bare W(110), surface W atom (bonded to 10 W, and to O of the adsorbate; 0.1 Å above the adsorbate-free surface's top heavy atom) beside reacted CoCp(CO)2 (split into C6H5CoO (on W) and CO (on W)), coverage 0.88 per nm² by r2SCAN ΔSCF on r2SCAN+rVV10 geometries (remark: its lab check passed, but had no case like this; other products may be lower) -> W 4f7/2 binding energy (referenced to the Fermi level, calibrated to one measured line) 31.40 eV, W 4f7/2 core-level shift with respect to the substrate line 0.01 eV, initial-state term of ΔEB(W 4f7/2) relative to the substrate line 0.20 eV, final-state relaxation term in BE(W 4f7/2) − BE(substrate W 4f7/2) -0.19 eV